Calculated properties

At the DD-PBE0 on HSE06 geometries level, the point defect Mg_Si in silicon-I (charge 0, spin 1, about C3v symmetry, nucleus: Mg with 4 Si at 2.49 to 2.61 Å, part of the defect, 2.58 Å from the atom with the most spin) shows a Voronoi spin population of the atom of 0.200 electrons.